gaseous InCl2Br, name: bromodichloroindium by ωB97M-V without VV10//ωB97X-D3(BJ) (remark: not checked against measurements) -> mean static electronic polarizability volume α′ 12.6 Å3